{"formula": "Cs2TlCl5", "sg": "I4mm", "case": "point defect V_Tl^×, 32-atom cell", "xc": "r2SCAN", "mean outward relaxation of the nearest neighbours around the defect [Å]": -0.521, "maximum atomic displacement in the host lattice [Å]": 2.626}
{"formula": "Sc2Cu2Bi", "sg": "P4/mbm", "case": "point defect V_Sc^×, 30-atom cell, from the pure elements", "xc": "HSE06", "remark": "doubtful: it includes the strain energy of another functional's geometry", "defect formation enthalpy ΔHf [eV]": 2.98}
{"formula": "Sc4PdCu2Ga", "sg": "R-3m", "case": "point defect V_Cu^×, 32-atom cell, from the pure elements", "xc": "PBEsol", "defect formation enthalpy ΔHf [eV]": 1.04}
{"formula": "HfTeSCl2", "sg": "Cm", "xc": "B1WC", "median energy of optical transitions [eV]": 5.447}
{"formula": "SrSc4Zn5", "sg": "P4/mmm", "case": "(101) face, 10.0 Å film", "xc": "BEEF-vdW", "work function φ [eV]": 3.51}
{"formula": "CaLaPd4Ge2", "sg": "P-6m2", "xc": "PBEsol", "mean atomic volume [Å^3/atom]": 19.5}
{"formula": "BaScAu", "sg": "P4/nmm", "case": "(100) face, 7.2 Å film", "xc": "HSE12s+SOC", "remark": "doubtful: it includes the strain energy of another functional's geometry", "γ_surf [J/m2]": 0.72}
{"formula": "HgZn2S3", "sg": "Fdd2", "xc": "BEEF-vdW", "hole effective mass (harmonic mean over directions) [m0]": 0.324}
{"formula": "VNi", "sg": "Pnma", "case": "point defect Ta_V (10-fold site), 1 in 16", "xc": "PBEsol", "ΔE_sub [eV]": -0.03}
{"formula": "SrSbO3", "sg": "C2/m", "xc": "r2SCAN", "computed energy band gap [eV]": 1.27}
{"formula": "ordered NaBr0.25I0.75", "sg": "Pm-3m", "case": "point defect V_Br^×, 32-atom cell", "xc": "r2SCAN", "computed widest band gap in the vicinity of the Fermi level [eV]": 3.594, "computed HOMO-LUMO energy gap ΔEHL [eV]": 0.304}
{"formula": "Mg3YZn3", "sg": "P63/m", "xc": "LDA", "near-Fermi-level density of states (DOS, window half-width ≈ 0.4 eV) [states/eV per atom]": 0.405}
{"formula": "ordered Sn0.5Si3Ge2.5C", "sg": "P1", "case": "point defect V_C^× (next to 3 Si and 1 Sn), 28-atom cell", "xc": "HISS", "near-Fermi-level density of states (DOS, window half-width ≈ 0.4 eV) [states/eV per atom]": 0.137}
{"formula": "FeAlF6", "sg": "P-31c", "xc": "r2SCAN", "length of lattice vector a [Å]": 4.799, "c [Å]": 8.830}
{"formula": "CaMg2AsSb", "sg": "P3m1", "case": "(11-20) surface, 13.5 Å film", "xc": "MS-PBEl", "conduction band minimum below the vacuum level [eV]": 2.83}
{"formula": "FeSi-type RuSi", "sg": "P213", "xc": "r2SCAN", "length of lattice vector a [Å]": 4.705, "lab value": "a = 4.703 Å (FeSi type)"}
{"formula": "lead disulfide", "sg": "Pa-3", "case": "(110) face, 9.7 Å film", "xc": "PBEsol", "γ_surf [J/m2]": 0.31}
{"formula": "Ga2Al2NP3", "sg": "P3m1", "case": "(11-20) face, 9.2 Å film", "xc": "SCAN+rVV10", "valence band maximum below the vacuum level [eV]": 5.61}
{"formula": "HfNb2Se6", "case": "point defect Sb_Nb in a sheet, 1 in 6", "xc": "optB88-vdW", "near-Fermi-level density of states (DOS, window half-width ≈ 0.4 eV) [states/eV per atom]": 0.408}
{"formula": "Y8SiTe3Se3", "sg": "R-3m", "xc": "r2SCAN+SOC", "near-Fermi-level density of states (DOS, window half-width ≈ 0.4 eV) [states/eV per atom]": 0.429}
{"formula": "palladium(IV) fluoride", "sg": "Fdd2", "case": "(100) face, 13.8 Å film", "xc": "PBEsol", "valence band maximum below the vacuum level [eV]": 8.58}
{"formula": "MgLa2MnO6", "sg": "R-3", "case": "point defect Cu_Mg, 1 in 4", "xc": "HSE06", "remark": "doubtful", "computed widest band gap in the vicinity of the Fermi level [eV]": 2.243}
{"formula": "NpOSe", "sg": "P4/nmm", "xc": "r2SCAN", "maximum site-projected spin moment [μB]": 3.183}
{"formula": "Na2ZrTeO6", "sg": "R-3", "xc": "HSE06", "computed energy band gap [eV]": 4.74}
{"formula": "LiNi2IO6", "sg": "R3", "case": "point defect V_I^×, 40-atom cell", "xc": "PBEsol", "remark": "doubtful: the run may have ended in a false, metastable or unconverged electronic or spin state", "total spin magnetic moment of the cell [μB]": 3}
{"formula": "Nb4Pt", "sg": "Fmmm", "case": "(100) face, 3.4 Å film", "xc": "WC", "work function φ [eV]": 3.44}
{"formula": "TiTaSi", "sg": "P4/nmm", "case": "(100) face, 10.7 Å film", "xc": "r2SCAN+SOC", "work function φ [eV]": 4.09}
{"formula": "YCu4", "sg": "Fmmm", "xc": "r2SCAN", "length of lattice vector a [Å]": 4.493, "cell length b [Å]": 8.217, "c [Å]": 8.242}
{"formula": "CuCNS", "sg": "P63mc", "case": "point defect O_N, 1 in 8", "xc": "PBEsol", "ΔE_sub [eV]": 0.43}
{"formula": "SrScSb", "sg": "P4/nmm", "case": "(100) face, 11.3 Å film", "xc": "WC", "remark": "doubtful: it includes the strain energy of another functional's geometry", "γ_surf [J/m2]": 0.97}
{"formula": "Ba2Zn2PAsO", "sg": "Cm", "case": "(010) surface, 4.0 Å film", "xc": "HSE06", "computed energy band gap [eV]": 1.35}
{"formula": "VMoTaO6", "sg": "P-421m", "case": "(101) face, 8.3 Å film", "xc": "PBEsol", "conduction band minimum below the vacuum level [eV]": 4.71}